DFT results

5-layer stack of BN in Ab Bc Ab Ca Ab stacking, sites labeled bottom to top, uppercase for anions and lowercase for cations; LDA (remark: not checked against measurements); V_2 − V_1 (mean electrostatic potential at each layer's atoms, layers numbered from the bottom) 157.4 mV; V_3 − V_2 (mean electrostatic potential at each layer's atoms, layers numbered from the bottom) -141.6 mV; V_4 − V_3 (mean electrostatic potential at each layer's atoms, layers numbered from the bottom) -142.7 mV; V_5 − V_4 (mean electrostatic potential at each layer's atoms, layers numbered from the bottom) 126.4 mV
4-layer MoS2 slab with the stacking sequence AbA BcB CbC BcB, sites labeled bottom to top, uppercase for anions and lowercase for cations; r2SCAN+rVV10 (remark: not checked against measurements); V_2 − V_1 (mean electrostatic potential at each layer's atoms, layers numbered from the bottom) -47.5 mV; transferred electron density Δn from layer 1 (lower) to layer 2 (upper) 1.70 ×10¹² cm⁻²; V_3 − V_2 (mean electrostatic potential at each layer's atoms, layers numbered from the bottom) -1.2 mV; transferred electron density Δn from layer 2 (lower) to layer 3 (upper) -0.02 ×10¹² cm⁻²; V_4 − V_3 (mean electrostatic potential at each layer's atoms, layers numbered from the bottom) -7.3 mV; transferred electron density Δn from layer 3 (lower) to layer 4 (upper) 0.07 ×10¹² cm⁻²
4-layer stack of H-MoTe2 in AbA CaC AbA BcB stacking, sites labeled bottom to top, uppercase for anions and lowercase for cations; rev-vdW-DF2 (remark: not checked against measurements); V_2 − V_1 (mean electrostatic potential at each layer's atoms, layers numbered from the bottom) 62.7 mV; V_3 − V_2 (mean electrostatic potential at each layer's atoms, layers numbered from the bottom) -55.4 mV; V_4 − V_3 (mean electrostatic potential at each layer's atoms, layers numbered from the bottom) -65.6 mV
5-layer stack of WS2 in AbA CaC AbA BcB CbC stacking, sites labeled bottom to top, uppercase for anions and lowercase for cations; optB86b-vdW (remark: not checked against measurements); V_2 − V_1 (mean electrostatic potential at each layer's atoms, layers numbered from the bottom) 63.8 mV; V_3 − V_2 (mean electrostatic potential at each layer's atoms, layers numbered from the bottom) -57.0 mV; V_4 − V_3 (mean electrostatic potential at each layer's atoms, layers numbered from the bottom) -57.7 mV; V_5 − V_4 (mean electrostatic potential at each layer's atoms, layers numbered from the bottom) -7.9 mV
van der Waals stack of 5 WSe2 monolayers arranged as AbA BaB AbA BaB AbA, sites labeled bottom to top, uppercase for anions and lowercase for cations; rev-vdW-DF2 with spin-orbit coupling (remark: not checked against measurements); V_2 − V_1 (mean electrostatic potential at each layer's atoms, layers numbered from the bottom) 9.3 mV; V_3 − V_2 (mean electrostatic potential at each layer's atoms, layers numbered from the bottom) 0.1 mV; V_4 − V_3 (mean electrostatic potential at each layer's atoms, layers numbered from the bottom) -0.1 mV; V_5 − V_4 (mean electrostatic potential at each layer's atoms, layers numbered from the bottom) -9.3 mV